Calculated properties

CH3N(CH3)CH2CH2NCH3(ads) → CH3N(CH3)CH2CH2NCH2(ads) + H(ads) on NiSi(111) with mixed Ni/Si termination
functional: optB88-vdW//rev-vdW-DF2
remark: the same calculation in rev-vdW-DF2 missed its lab check
E_a from the adsorbed reactant: 0.89 eV

splitting of MoO2(C2H5)I* into co-products MoO2I* and C2H5* on the (110) face of molybdenum
functional: r2SCAN+rVV10//rev-vdW-DF2
remark: the same calculation in rev-vdW-DF2 missed its lab check
E_a from the adsorbed reactant: 0.48 eV

decomposition of surface-bound CH3NH2 to surface-bound CH3 and NH2 on silicon-terminated C54-TiSi2(111)
functional: r2SCAN+rVV10//rev-vdW-DF2
remark: the same calculation in rev-vdW-DF2 missed its lab check
E_a from the adsorbed reactant: 1.99 eV
apparent activation barrier, referenced to the gas-phase reactant: 1.06 eV

loss of one F atom from adsorbed SiClF2 to the surface, forming SiClF* and F*, on Si-terminated WSi2(112) in the tetragonal phase
functional: optB88-vdW//rev-vdW-DF2
remark: the same calculation in rev-vdW-DF2 missed its lab check; the surface itself rearranges
E_a from the adsorbed reactant: 0.44 eV

loss of one H atom from adsorbed CH2CHCHCHO to the Rh(111) surface, leaving CH2CHCHCO* and H*
functional: optB88-vdW//rev-vdW-DF2
remark: the same calculation in rev-vdW-DF2 missed its lab check
E_a from the adsorbed reactant: 0.39 eV

CHC(ads) → C2(ads) + H(ads) on Ni-terminated δ-Ni2Si(100) (axes b < a < c)
functional: rev-vdW-DF2
remark: this method missed its lab check
E_a from the adsorbed reactant: 0.85 eV

the reaction Ir(CH2CHCH2)(CO)3* → Ir(CH2CHCH2)(CO)2* + CO* on Si-terminated IrSi(011) (axes b < a < c)
functional: r2SCAN+rVV10//rev-vdW-DF2
remark: the same calculation in rev-vdW-DF2 missed its lab check
E_a from the adsorbed reactant: 0.29 eV
apparent activation barrier, referenced to the gas-phase reactant: -3.24 eV

H-H bond scission in adsorbed H2 to give 2 H* on Ru(0001) precovered by 7.9 H nm⁻², A = 1.02 nm²
functional: optB88-vdW//rev-vdW-DF2
remark: the same calculation in rev-vdW-DF2 missed its lab check on clean surfaces' barriers
E_a from the adsorbed reactant: 0.17 eV
transition-state energy relative to the separately adsorbed products: 0.76 eV
apparent activation barrier, referenced to the gas-phase reactant: -0.29 eV
transition-state energy relative to that on the clean surface, both referenced to the gas phase: 0.10 eV

bond scission in CH3NC* to give CH3* and CN* on a β-Mo2N(001) slab terminated by Mo and N atoms
functional: r2SCAN+rVV10//rev-vdW-DF2
remark: the same calculation in rev-vdW-DF2 missed its lab check
E_a from the adsorbed reactant: 1.33 eV

the reaction SiI3OH* → SiI3* + OH* on Si-terminated tetragonal MoSi2(112)
functional: rev-vdW-DF2
remark: this method missed its lab check; only an estimate, as no saddle converged; further bonds break past the saddle
E_a from the adsorbed reactant: 0.10 eV
apparent activation barrier, referenced to the gas-phase reactant: -0.74 eV

splitting of HCOOH* into co-products HCO* and OH* on the (211) face of iridium
functional: RPBE//rev-vdW-DF2
E_a from the adsorbed reactant: 0.70 eV
apparent activation barrier, referenced to the gas-phase reactant: 0.23 eV

splitting of CH3C(CH)NC(CH3)(O)NC(CH2)CH2* into co-products CH3C(CH)NC(CH3)O* and CH2C(CH2)N* on the (111) face of copper
functional: r2SCAN+rVV10//rev-vdW-DF2
remark: the same calculation in rev-vdW-DF2 missed its lab check
E_a from the adsorbed reactant: 0.41 eV

reaction C2* → 2 C* on Ru/Si-terminated CsCl-type RuSi(110)
functional: RPBE//rev-vdW-DF2
remark: the surface itself rearranges; only an estimate, as no saddle converged
E_a from the adsorbed reactant: 1.57 eV

Ti(NH)Br2(ads) → TiNBr2(ads) + H(ads) on TiN(100) with mixed N/Ti termination
functional: optB88-vdW//rev-vdW-DF2
remark: the same calculation in rev-vdW-DF2 missed its lab check
E_a from the adsorbed reactant: 1.29 eV

Ta(CH3)3(NH3)Cl2* → Ta(CH3)3Cl2* + NH3* on the N-terminated ε-TaN(10-11) surface
functional: r2SCAN+rVV10//rev-vdW-DF2
remark: the same calculation in rev-vdW-DF2 missed its lab check; the barrier may be far too high, as the path may not begin at the reactant's lowest pose
E_a from the adsorbed reactant: 1.02 eV

loss of one H atom from adsorbed SiH3Cl to the surface, forming SiH2Cl* and H*, on Si-terminated Mo5Si3(110)
functional: optB88-vdW//rev-vdW-DF2
remark: the same calculation in rev-vdW-DF2 missed its lab check; the barrier may be too low, as DFT didn't follow the whole path; it probably has a faster way to split
E_a from the adsorbed reactant: 0.01 eV
apparent activation barrier, referenced to the gas-phase reactant: -1.18 eV

AlCl3* dissociation to AlCl2* + Cl* over Cu-precovered (21.9 nm⁻²), Al-terminated θ-CuAl2(001), A = 1.46 nm²
functional: RPBE//rev-vdW-DF2
remark: the surface itself rearranges; the layer rearranges into a lower form than its reference; an adsorbed state may be short-lived; the layer has a lower arrangement that the search missed; the barrier may be too high, as the path starts above the reactants' lowest state; the saddle has no imaginary mode on a rigid slab; counts from the reactant's rearranged layer; the top may be too high, as its layer is in a higher form than the reactant's; the layer is metastable; the saddle is mainly another motion than the bond's breaking
E_a from the adsorbed reactant: 1.47 eV

B2(ads) → 2 B(ads) on mixed-terminated (Al/Ir) IrAl(110)
functional: r2SCAN+rVV10//rev-vdW-DF2
remark: the same calculation in rev-vdW-DF2 missed its lab check
E_a from the adsorbed reactant: 1.25 eV

decomposition of surface-bound SiCl2SiCl3 to surface-bound SiCl3 and SiCl2 on silicon-terminated NiSi2(111)
functional: RPBE//rev-vdW-DF2
remark: further bonds break past the saddle
E_a from the adsorbed reactant: 0.89 eV

the reaction Al(CH3)ClF* → Al(CH3)Cl* + F* on Al-terminated Al3Ti(110)
functional: RPBE//rev-vdW-DF2
E_a from the adsorbed reactant: 0.54 eV
apparent activation barrier, referenced to the gas-phase reactant: -0.52 eV

Rh(CH2CHCH2)(CO)2(ads) → Rh(CH2CHCH)(CO)2(ads) + H(ads) on RhAl(110) with mixed Al/Rh termination
functional: RPBE//rev-vdW-DF2
E_a from the adsorbed reactant: 1.35 eV
apparent activation barrier, referenced to the gas-phase reactant: -0.12 eV

the reaction CH2CHCH2* → CH2CHCH* + H* on Co(0001)
functional: RPBE//rev-vdW-DF2
E_a from the adsorbed reactant: 0.61 eV

the reaction HI* → H* + I* on W(110)
functional: r2SCAN+rVV10//rev-vdW-DF2
remark: the same calculation in rev-vdW-DF2 missed its lab check; the saddle is mainly another motion than the bond's breaking
E_a from the adsorbed reactant: 0.01 eV
apparent activation barrier, referenced to the gas-phase reactant: -0.98 eV

dissociation of Si3H8* into SiH3SiHSiH3* and H* on the Si-terminated CoSi2(111) surface precovered with 16.1 Si atoms/nm², A = 1.12 nm²
functional: r2SCAN+rVV10//rev-vdW-DF2
remark: the same calculation in rev-vdW-DF2 missed its lab check on clean surfaces' barriers
E_a from the adsorbed reactant: 0.45 eV
transition-state energy relative to the separately adsorbed products: 1.67 eV
apparent activation barrier, referenced to the gas-phase reactant: -0.03 eV

CHCHCHCHC(ads) → CHCCHCHC(ads) + H(ads) on Al-terminated γ-TiAl(110)
functional: RPBE//rev-vdW-DF2
remark: the surface itself rearranges
E_a from the adsorbed reactant: 1.62 eV

reaction cyclo[CH2CH2CH2CH2CH2]* → cyclo[CH2CH2CH2CH2CH]* + H* on Si-terminated ZrSi2(021) (axes c < a < b)
functional: optB88-vdW//rev-vdW-DF2
remark: the same calculation in rev-vdW-DF2 missed its lab check; the barrier may be too low, as DFT didn't follow the whole path
E_a from the adsorbed reactant: 1.22 eV
apparent activation barrier, referenced to the gas-phase reactant: 0.72 eV

CH3N(C)CH2CH2N(CH3)CH3(ads) → CH3N(C)CH2CH2N(CH2)CH3(ads) + H(ads) on NiAl(110) with mixed Al/Ni termination
functional: rev-vdW-DF2
remark: this method missed its lab check
E_a from the adsorbed reactant: 1.41 eV

SiH2_ad → SiH_ad + H_ad on RhSi(011) (MnP-type, Si-terminated, axes b < a < c)
functional: RPBE//rev-vdW-DF2
remark: the saddle has no imaginary mode on a rigid slab
E_a from the adsorbed reactant: 0.36 eV